Computed values

| crystal | space group | system | theory | remark | result |
|---|---|---|---|---|---|
| tetragonal (P42/nmc) Hf₀.₅Zr₀.₅O₂ doped with 6.25 at.% Ce (cation basis) | - | clamped to the polar phase's (111) plane at -2% biaxial strain, in its own lowest orientation, one quasi-random Hf15Zr15Ce2O64 cell | r2SCAN+rVV10 | the tetragonal cell is distorted, and is tetragonal only on average | volume per cation site 34.67 Å^3; in-plane film stress, averaged over the two in-plane directions (tensile > 0) 1.9 GPa |
| wurtzite ZnO with silicon substituted on 4.17% of cation sites and a compensating cation-vacancy concentration of 4.17% of cation sites | - | stress-free, one quasi-random Zn44Si2O48 cell | PBEsol | not checked against measurements | √(C33^D/ρ) 6.11 km s⁻¹ |
| β-Si₃N₄(0001) with surface group densities of 6.0 nm⁻² (OH) and 6.0 nm⁻² (NH) | - | reaction O-H* + HfCp2Cl2 → O-Hf(C5H5)2Cl* + HCl (HfCp2Cl2 = dichlorobis(cyclopentadienyl)hafnium), 1.50 nm² cell, gas at 10 Pa | transition-state theory on HSE06-D3(BJ)//r2SCAN+rVV10 | r2SCAN+rVV10 missed its lab check on sticking probabilities; the saddle may be that of another motion; the slab has a lower form | Arrhenius activation energy referenced to the adsorbed state at 250 °C 0.80 eV; log10 of the surface reaction rate constant relative to the adsorbed state, k in s⁻¹, T = 250 °C 5.2; log10 of the reverse rate constant in s⁻¹ at 250 °C 9.0; log10 of the reactive sticking probability at 250 °C -5.1 |
| gaseous FeOCl | - | name: chlorooxoiron | r2SCAN-D4//ωB97X-D3(BJ) | not checked against measurements; the double hybrid and the other functionals disagree; a ground state's spin is unsure | adiabatic IP 9.92 eV |
| Pca2₁ ZrO₂ with 12.5% Ti on the cation sites | - | (111) film at 0% biaxial strain, one quasi-random Zr28Ti4O64 cell, single domain, axis 1 the long one and 3 along the polarization as counted from fluorite | r2SCAN+rVV10 | not checked against measurements | second-order elastic constant C11 247 GPa; second-order elastic constant C22 351 GPa; second-order elastic constant C33 345 GPa; second-order elastic constant C23 95 GPa; second-order elastic constant C13 43 GPa; second-order elastic constant C12 78 GPa |
| OH⁻-mediated Si–Si scission of Si(GeH₃)(SiH₃)(OH)-SiH₃ (a cluster representing SiGe) in aqueous medium | - | 3 further explicit waters, etchant at 1 mol/L, associative path | ωB97M-V/SMD//B3LYP-D4 | this method missed its lab check | ΔE_elec of the product complex vs. separated reactants -157.5 kJ mol⁻¹ |
| zinc blende Al0.75Sc0.25N with Y on 2.08% of the cation sites | - | stress-free, one quasi-random Al35Sc12YN48 cell | r2SCAN+rVV10 | not checked against measurements | a-axis lattice parameter 4.508 Å |
| In3AlAs4 | P-43m | interstitial N, an ordered alloy | r2SCAN+rVV10 | - | Bader charge of the N atom in charge state +1 -1.72 e; Bader charge of the N atom in charge state -1 -1.78 e |
| amorphous InGaZnO4 | - | In atom (with a share of the trapped electrons; neighbours O at 2.08, 2.12 and 2.30 Å; nearest metal Zn at 2.50 Å; 2.98 Å from the defect) at an O vacancy holding one H (charge -1; as H on metal; the missing O was bonded to 1 In and 3 Zn; nearest metals Zn at 1.7 Å, Zn at 1.9 Å, Zn at 2.6 Å, In at 3.1 Å and Ga at 3.3 Å) | r²SCAN | not checked against measurements; a learned potential made the glass; metals trap two of the electrons, and in HSE06 such forms are almost never as stable as charge +1; without the cell's charged background, about 0.2 eV higher per unit of positive charge; with the core hole its sign may differ | ΔEB(In 1s, initial state) with respect to the pristine-film In average 0.28 eV; defect-induced initial-state shift in the In 1s binding energy of the same atom 0.40 eV |
| originally bare AlN(101̄0) in which 3.2 N per nm² were replaced by 3 Cl apiece | - | removal of one surface atom as AlCl3(g), 0.93 nm² cell | HSE06//r2SCAN+rVV10 | not checked against measurements; an upper bound | energy required for removal at the least strongly held site found, any ligands being taken from the surface 2.59 eV |
| dried amorphous SiO2, with strained, exposed Si and 1.4 free OH per nm² | - | reaction O-H* + Ru(tmm)(CO)3 → O-Ru(CO)3(tmm·H)* (Ru(tmm)(CO)3 = tricarbonyl(trimethylenemethane)ruthenium), 1.45 nm² cell, gas at 10 Pa | transition-state theory on ωB97M-V//r2SCAN+rVV10 | r2SCAN+rVV10 missed its lab check on sticking probabilities; a lower path may exist; one patch of a glass that a learned potential made; the product can fall back, so it assumes a further step that takes 1 s; the saddle covers only part of the step; the saddle may be that of another motion; the slab has a lower form | log10(net TOF / s⁻¹) at 150 °C, without competing reactions -6.1; log10(net TOF / s⁻¹) at 250 °C, without competing reactions -5.9; log10(net TOF / s⁻¹) at 350 °C, without competing reactions -7.1; log10(net TOF / s⁻¹) at 450 °C, without competing reactions -8.0 |
| monoclinic gallium oxide | - | oxygen vacancies, fourfold O site, charge +2, no free-carrier scattering, averaged over directions | HSE06 (partly with r2SCAN force constants) + T-matrix and Boltzmann transport | the same calculation in r2SCAN missed its lab check on dopants that give free carriers; the defect's scattering is probably a little low; a lower structure may have been missed; this charge state may not be the stable one | threshold defect concentration (10% decrease in lattice thermal conductivity κ_lat, 300 K) 5.1e+19 cm⁻³; threshold defect concentration (50% decrease in lattice thermal conductivity κ_lat, 300 K) 8.2e+20 cm⁻³ |
| Sc-substituted wurtzite GaN (16.7% cation-site substitution) | - | (0001) film at +1% biaxial strain, one quasi-random Ga40Sc8N48 cell, uniform polarization reversal through the layered hexagonal structure | LDA | - | Ps along c (ΔP/2) 124.0 μC cm⁻² |
| an isolated pair of neutral Na and V atoms | - | lowest electronic state found, relative to the separate atoms | scalar-relativistic MP2 | not checked against measurements | interatomic potential energy U(r) at r = 0.15 Å 8954.9 eV; interatomic potential energy U(r) at r = 0.2 Å 5116.2 eV; interatomic potential energy U(r) at r = 0.25 Å 3199.0 eV; interatomic potential energy U(r) at r = 0.3 Å 2158.0 eV; interatomic potential energy U(r) at r = 0.35 Å 1533.0 eV; interatomic potential energy U(r) at r = 0.4 Å 1079.2 eV |
| mono-H-terminated Si(111), one H per top-layer Si | - | etch step F2(g) → F (on a further H) + F (on a further Si), with the surface's Si-H parted, which frees HF (the first reaction of F2 near the Si-Si back bond of (*Si)SiF3; once the site has reacted with 2 HF), 1.15 nm² cell | RPBE//r2SCAN+rVV10 | not checked against measurements | ΔE from the separated reactants to the product -6.30 eV |
| hydrogen interstitial near the heterointerface of an amorphous SiO₂ film on amorphous InGaZnO₄ | - | 5.7 Å into the amorphous SiO2 from interface 1, bonded to 1 O at charge +1, bonded to 1 Si at charge -1 | HSE06 | one site in one model; shallow levels aren't counted; its depth differs with its charge | Fermi-level-independent charge state in the band gap of amorphous InGaZnO₄ 1 e |
| SiClF₃ adsorbed on the Si-terminated CoSi₂(111) surface | - | - | rev-vdW-DF2 | this method missed its lab check on binding energies | harmonic Gibbs free energy of adsorption at 10 Pa and 200 °C 0.90 eV; harmonic Gibbs free energy of adsorption at 10 Pa and 300 °C 1.13 eV; harmonic Gibbs free energy of adsorption at 10 Pa and 400 °C 1.35 eV |
| free-standing rs-MgO(100) (bulk space group Fm-3m, thickness of 8 cation layers) | - | at -2% biaxial strain, bare | r2SCAN+rVV10 | not checked against measurements | CN_eff (cation layer 1 from the surface, two-face average) 5.0; CN_eff (cation layer 2 from the surface, two-face average) 5.9; CN_eff (cation layer 3 from the surface, two-face average) 6.0; CN_eff (cation layer 4 from the surface, two-face average) 6.0 |
| gas-phase reaction Te(SiMe3)2 + H2O → Te(SiMe3)(OH) + SiHMe3 | - | - | transition-state theory on CCSD(T)//PBE0-D3(BJ) | not checked against measurements; the barrier from the reactants' complex may be much higher | log10 of the pseudo-first-order rate constant in s⁻¹ at 100 Pa of co-reactant and 200 °C -31.6; log10 of the pseudo-first-order rate constant in s⁻¹ at 100 Pa of co-reactant and 300 °C -25.6; log10 of the pseudo-first-order rate constant in s⁻¹ at 100 Pa of co-reactant and 400 °C -21.3 |
| crystalline Si₃Ge (P-4m2) with 3.8×10²⁰ cm⁻³ of Sb impurities at 3.12% Ge-site occupancy | - | ordered alloy, periodic array of neutral dopants, at the undoped r2SCAN lattice, no spin-orbit coupling | r²SCAN | the same calculation in HSE06 missed its lab check; the sampled k-points may miss some valleys | optical effective mass of the undoped host with the same number of electrons added in a jellium background 0.432 m_0; bare plasma energy of the jellium-doped host at the same electron density 1.10 eV |
| W at the Σ5 (001) twist grain boundary in fcc Rh | - | one solute atom per 0.72 nm² | RPBE | the same calculation in r2SCAN missed its lab check | segregation energy at the preferred site with respect to the substitutional position in bulk Rh (negative = exothermic) -0.16 eV |
| monoclinic HfO2 | P21/c | Zr on Hf's site, charge -1, spin 1/2, about C1 symmetry, nucleus: Hf with 7 O at 2.07 to 2.25 Å, 3.32 Å from the atom with the most spin | r2SCAN on HSE06 geometries | - | spin density integrated over the atom's Voronoi cell 0.087 electrons |
| gas-phase reaction BeEt2 → BeEt + Et | - | - | ωB97M(2)//PBE0-D3(BJ) | not checked against measurements | enthalpy of bond dissociation at 298 K 360.0 kJ mol⁻¹ |
| amorphous InZnO_x (In/Zn = 1/3) | - | Zn atom (bonded to 5 O at 2.01 to 2.28 Å), defect-free, quenched sample 4 | HSE06 on r2SCAN geometries | such values missed their lab check; a learned potential made the glass; the sign means little, as η is near 1 | ⁶⁷Zn NQCC (C_Q) -14.6 MHz |